| Formula | Theory | Enthalpy of formation [eV atom⁻¹] | experiment |
|---|---|---|---|
| perovskite SrGeO3 | HSEsol | -2.40 | - |
| sphalerite ZnSe | r²SCAN+rVV10 | -0.83 | formation enthalpy -163.2 kJ/mol, or -0.8457 eV/atom (zincblende, 300 K) |